Simulation summary

Task: estimate the r2SCAN+rVV10//rev-vdW-DF2 result for the reaction Mo(C6H6)2* → Mo(cyclo[CCHCHCHCHCH])(C6H6)* + H* on Mo(111) (remark: the same calculation in rev-vdW-DF2 missed its lab check).
Answer: activation barrier from the adsorbed reactant 0.61 eV and energy of the transition state relative to the gas-phase reactant -1.15 eV